Simulation summary

When nickel gold gallium sulfide (Ni7AuGa16S32) (C2/m) is calculated with r²SCAN+rVV10, the theoretical band-gap energy is 0.47 eV.
When the (110) facet of β-plumbic oxide is calculated with r²SCAN+rVV10, the VBM depth below vacuum is 7.81 eV.
When Rb2TeSe3 (P21/c) is calculated with r²SCAN+rVV10, the crystallographic density Dx is 4.14 g/cc, the ΔE vs. competing phases is 24 meV atom⁻¹ and the cohesive energy of the solid is 2.87 eV per atom.
When Nb3Te2I6 (P3m1) is calculated with r²SCAN+D4, the average volume per atom is 32.5 Å^3/atom.
Measurements on BaAg2SnS4 (I222) find a density of 4.994 g/cm³ (orthorhombic, directly measured density). We ran r²SCAN+rVV10 on barium silver tin sulfide (BaAg2SnS4) (I222) and found that its crystallographic density Dx is 5.04 g/cc, its ΔE vs. competing phases is -31 meV atom⁻¹ and its cohesive energy of the solid is 3.97 eV per atom.
We ran B3LYP on Bi5TiSi5BO21 (P1) and found that its theoretical band-gap energy is 4.26 eV.
We ran HSE06 hybrid DFT on rubidium cadmium arsenide (RbCdAs) (P4/nmm) and found that its theoretical smallest valence-to-conduction band separation at the same k-point is 0.90 eV.
When Cs9Pd5C5 (R-3) is calculated with r2SCAN meta-GGA (remark: the magnetic order is undecided), the net spin moment is 0.05 μ_B/atom.
When Sr4GeSe2 (I-42d) is calculated with r2SCAN meta-GGA, the bulk modulus is 24 GPa.
When the Zr-Co-Ir compound Zr2Co3Ir (R-3m) is calculated with r2SCAN meta-GGA, the average volume per atom is 14.9 Å^3/atom.
We ran r²SCAN+rVV10 on Zr2RbOTe2 (P-3m1) and found that its average volume per atom is 23.9 Å^3/atom.
When CdK2GeSe4 (I-42m) is calculated with r²SCAN+rVV10, the net spin moment is 0.00 μ_B/atom.
We ran HSE06 hybrid DFT on AlCuSi2As4 (Pmn21) and found that its theoretical smallest valence-to-conduction band separation at the same k-point is 0.85 eV and its theoretical Eg (with SOC) is 0.70 eV.
When RbMo2O4 (P21/m) is calculated with r2SCAN meta-GGA, the average volume per atom is 14.2 Å^3/atom.
When the Y-Pt-Pb compound YPtPb (F-43m) is calculated with DFT (PBEsol), the crystallographic density Dx is 11.06 g/cc and the DOS at the Fermi level is 1.04 per eV per atom.
When aluminum chromium selenide (Al4Cr5Se12) (P2/m) (scheme: MBD-FI, parts: layers) is calculated with HSE06 without dispersion (on r²SCAN+rVV10's structures), the E_exf (HSE06, no dispersion) is -1.7 meV/Å².